DFT results

an O vacancy with 2 of its neighboring O swapped for 2 N, near the a-HfO2/a-In2O3 interface (2.4 Å into the a-In2O3 from interface 1) was studied in HISS (remark: one site in one model; a metastable level in HSE06; the glass itself may hold the carrier; a nearby site is lower; a lower state of another sort isn't counted; the same calculation in HSE06 missed its lab check), where its transition level above valence band of amorphous In2O3 (+2/+1) equals 2.34 eV.